First-principles data

When CaPtAl4Ge2 (R-3m) is calculated with PET-OMat-S (machine-learned potential), the bulk modulus B<sub>0</sub> is 67 GPa.
We ran PBEsol+SOC on Ni<sub>2</sub>NbZrSi<sub>4</sub> (P4mm) and found that its DOS near E<sub>F</sub> (about ±0.2 eV) is 0.704 states/eV per atom.